crystal	space group	system	lab value	theory	remark	result
InGa₂N₃	Imm2	-	-	PBE	-	shear modulus (Hill average) 81.37 GPa; Young's modulus (Hill average) 207.0 GPa; Poisson's ratio (Hill average) 0.272; Vickers hardness (empirical estimate) 12.29 GPa; longitudinal speed of sound in a polycrystal 6.436 km/s
CdMnTe2	R3m	-	-	PBE	not the ground state	shear modulus (Hill average) 12.53 GPa; Young's modulus (Hill average) 33.80 GPa; elastic constant C11 57.93 GPa; elastic constant C12 29.87 GPa; elastic constant C13 25.03 GPa; elastic constant C33 58.12 GPa
CoAgCu3	Imm2	-	-	EAM (force field)	doubtful: it relaxed to a cell whose proportions differ from the given one's by over 8%	shear modulus (Hill average) 33.09 GPa; Young's modulus (Hill average) 91.26 GPa; Poisson's ratio (Hill average) 0.379; longitudinal speed of sound in a polycrystal 4.327 km/s; transverse speed of sound in a polycrystal 1.911 km/s; elastic Debye temperature 272.4 K
TlSbO₃	R-3	-	-	PBE	-	shear modulus (Hill average) 10.89 GPa; Young's modulus (Hill average) 27.52 GPa; elastic constant C11 111.7 GPa; elastic constant C12 46.51 GPa; elastic constant C13 2.03 GPa
TaVCN	P4/mmm	-	-	PET-MAD-S 1.6 (machine-learned potential)	-	shear modulus (Hill average) 129.7 GPa; Young's modulus (Hill average) 338.5 GPa; elastic constant C11 466.7 GPa; elastic constant C12 317.4 GPa; elastic constant C13 106.0 GPa; elastic constant C33 614.4 GPa
ilmenite-type MgSnO3	R-3	-	-	MACE-MPA-0 (machine-learned potential)	-	shear modulus (Hill average) 74.69 GPa; Young's modulus (Hill average) 191.7 GPa; elastic constant C11 279.4 GPa; elastic constant C12 116.5 GPa; elastic constant C13 83.01 GPa; elastic constant C33 219.7 GPa
Ti₃WSi₈	Cm	-	-	PET-OMat-S (machine-learned potential)	-	shear modulus (Hill average) 81.27 GPa; Young's modulus (Hill average) 204.4 GPa
cubic lead titanate	Pm-3m	started as Pm-3m	PbTiO3 (P4mm): Young's modulus = 81 GPa (298 K); PbTiO3 (perovskite, P4mm): Poisson's ratio = 0.2 (ceramic, approximate)	LDA	-	shear modulus (Hill average) 105.9 GPa; Young's modulus (Hill average) 271.5 GPa; Poisson's ratio (Hill average) 0.282; longitudinal speed of sound in a polycrystal 6.367 km/s; transverse speed of sound in a polycrystal 3.511 km/s
Ge₃Hf₃N₈	P-6	-	-	PET-OMAD-S (machine-learned potential)	-	shear modulus (Hill average) 37.29 GPa; Young's modulus (Hill average) 102.8 GPa; elastic constant C11 183.8 GPa; elastic constant C12 129.6 GPa; elastic constant C13 90.20 GPa; elastic constant C33 284.4 GPa
Ca₂ZnN₂	I4/mmm	-	-	PBEsol+D3(BJ)	-	shear modulus (Hill average) 48.89 GPa; Young's modulus (Hill average) 126.4 GPa; elastic constant C11 180.2 GPa; elastic constant C12 55.53 GPa; elastic constant C13 48.77 GPa
SnSi₅	Imm2	on the lattice of GeSi5	-	PBEsol	-	shear modulus (Hill average) 52.00 GPa; Young's modulus (Hill average) 135.1 GPa
CdMg₄S₅	R3m	-	-	MACE-MPA-0 (machine-learned potential)	-	shear modulus (Hill average) 17.84 GPa; Young's modulus (Hill average) 48.23 GPa; elastic constant C11 80.86 GPa; elastic constant C12 46.63 GPa; elastic constant C13 36.59 GPa; elastic constant C33 86.37 GPa
ZnMgFeH₆	F-43m	-	-	MACE-MPA-0+D3(BJ) (machine-learned potential)	-	shear modulus (Hill average) 59.71 GPa; Young's modulus (Hill average) 155.4 GPa; elastic constant C11 205.9 GPa; elastic constant C12 92.86 GPa; elastic constant C44 61.92 GPa; Poisson's ratio (Hill average) 0.302
Y2Ru3Fe3Si4	P2/m	-	-	PET-OMat-S (machine-learned potential)	-	shear modulus (Hill average) 83.39 GPa; Young's modulus (Hill average) 212.1 GPa
open-framework silicon (Si24)	Cmcm	-	Si (Fd-3m): shear modulus = 65 GPa (single crystal, approximate), Young's modulus = 169 GPa (along cantilever length); Si (diamond, Fd-3m): Knoop hardness = 1150 kgf/mm² (300 K); Si (phase not stated): Poisson's ratio = 0.22 (isotropic average)	LDA	-	shear modulus (Hill average) 46.13 GPa; Young's modulus (Hill average) 116.4 GPa; energy relative to the diamond structure 102.8 meV/atom; Poisson's ratio (Hill average) 0.262; Vickers hardness (empirical estimate) 6.966 GPa
TaNbC	P-3m1	-	-	PET-OMat-S (machine-learned potential)	-	shear modulus (Hill average) 97.51 GPa; Young's modulus (Hill average) 254.9 GPa; elastic constant C11 400.2 GPa; elastic constant C12 116.6 GPa; elastic constant C13 132.9 GPa; elastic constant C33 419.5 GPa